Calculated properties

When a (100)-oriented slab of YHfSb (thickness ≈ 8 Å, indices referred to the ordered cell, Gd substituted for the outermost Y) is calculated with DFT-PBEsol, the density of states within about 0.2 eV of the Fermi level is 1.378 states/eV per atom, the spin polarisation near the Fermi level is -32.90 % and the largest spin moment on one atom is 7.149 μB.

When BaSiTe3 [P-1] is calculated with SCAN+rVV10 (remark: doubtful: it includes the strain energy of another functional's geometry), the formation energy is -0.81 eV/atom.

When the (10-10) surface of Mg3Y2Au4 [P-3m1] (12.3 Å thin film) is calculated with MS0, the calculated band gap is 0.00 eV.

We ran DFT (r2SCAN) on the (110) surface of AgBi2F8 [C2/m] (3.5 Å thin film) and found that its density of states within about 0.2 eV of the Fermi level is 0.472 states/eV per atom.

We ran SevenNet-l3i5 (machine-learned potential) on the (11-20) surface of TiNbC [R3m] (6.2 Å thin film) and found that its surface energy is 2.48 J/m2.

We ran DFT-PBEsol on Ga(Zn) in La3ZnO6 [Cmc21] (1 in every 4 substituted) and found that its density of states within about 0.4 eV of the Fermi level is 0.797 states/eV per atom.

When Pb substituting for Si (site 1 of 2) in 4H-SiC [P63mc] (1 in 36) is calculated with DFT (r2SCAN), the calculated widest gap near the Fermi level is 2.454 eV and the calculated gap between filled and empty levels is 2.454 eV. Experiment gives undoped SiC (4H, P63mc) a band gap of 3.23 eV (approximate).

When Ge substituting for Sn in Hf2Sn [I4/mcm] (1 in 8) is calculated with DFT (r2SCAN), the substitution energy is -1.05 eV.

When a 2D sheet of InAt3 [C2/m] (1L) is calculated with r2SCAN+D3(BJ), the formation energy is -0.65 eV/atom.

When the (010) surface of CuAlSeTe [Cc] (8.2 Å thin film) is calculated with WC (remark: doubtful: it includes the strain energy of another functional's geometry), the surface energy is 0.48 J/m2.

When Sb(i)× in Ge2SbSe3 [P-1] (36-atom cell, μ_i = μ_i(pure element)) is calculated with DFT (LDA) (remark: doubtful: it includes the strain energy of another functional's geometry), the formation energy is 0.54 eV.

We ran GAM on Sr(Ba) in Ba2CaF6 [Immm] (1 in every 8 substituted) (remark: doubtful: it includes the strain energy of another functional's geometry) and found that its substitution energy is -0.03 eV.

We ran hybrid DFT (HSE06) on LiUFe4P4 [Cmmm] and found that its density of states within about 0.4 eV of the Fermi level is 0.414 states/eV per atom.

We ran DFT-PBEsol on CaFeNiAs2 [I-4m2] (remark: not the ground state) and found that its volume is 16.1 Å³/atom.

We ran HSE06+D3 on a sheet of MgGa2Te4 [R-3m] (2 layers) and found that its calculated band gap is 0.77 eV.

When ordered Cd0.5Hg0.25Zn0.25Te [Pm] is calculated with DSH, the calculated widest gap near the Fermi level is 1.432 eV and the calculated gap between filled and empty levels is 1.432 eV.